Simulation summary

PBEsol gives tetragonal NaKHCl (I-4m2, no. 119) an orientationally averaged effective hole mass (harmonic average) of 4.570 mₑ and a max. Γ phonon freq. (computed cell) of 865.3 1/cm. LDA predicts that the (11-20) rhombohedral Ga4AlP2As3 surface (R3m, no. 160) (slab thickness = 3.9 Å) has a calculated band gap of 1.61 eV. PET-OMat-S (machine-learned potential) predicts that hawleyite (CdS) has a B0 of 53 GPa. As measured, CdS (P63mc) has a bulk modulus of 62 GPa. rVV10 gives TiMoS4 (P-1) a lattice parameter a of 3.336 angstrom, a lattice parameter b of 5.789 angstrom, a lattice constant c of 6.730 angstrom, a ρ_calc of 4.003 g/cm³, an average nearest-neighbour interatomic distance of 2.441 angstrom and an avg. distance from Ti to its 6 NNs of 2.438 angstrom. HSE06@PBE gives a (001) thin film of ZrO2 (thickness of about 8 Å, with substitution of the outermost Zr by Ge) a calculated lowest direct bandgap of 4.412 eV. r²SCAN gives tetragonal CdAg5In2 (I4/mmm, no. 139) an electronic DOS in a window of about ±0.4 eV centered on the Fermi energy of 0.282 states/eV per atom. PBE gives the (110) orthorhombic CoNiGeSi surface (Pmm2, no. 25) (slab thickness = 4.4 Å) (remark: doubtful: it includes the strain energy of another functional's geometry) a specific surface energy of 0.96 J/m². LDA predicts that a freestanding sheet of trigonal PtSeTe (P3m1, no. 156) (4 monolayers) has a calculated band gap of 0.00 eV. r²SCAN predicts that the (100) surface of GaB2As3 (Imm2) (7.2 Å film) has an EA of 4.56 eV. r²SCAN gives a neutral Te vacancy (site 3 of 3) in Pb4SnSe2Te3 (Cm) (30-atom cell, from the pure elements) an E_f of 2.19 eV. mBJ predicts that monoclinic MgCdZn3O5 (Cm, no. 8) has a me* of 0.36 mₑ. RPBE gives ThSi2-type BaGe2 (remark: doubtful: it includes the strain energy of another functional's geometry) a ΔHf of -0.45 eV/atom.